Computed values

Crystal & Space group & Theory & Bulk modulus [GPa] \\
\hline
BaSrSbCl & P4/mmm & PET-OMat-S (machine-learned potential) & 28 \\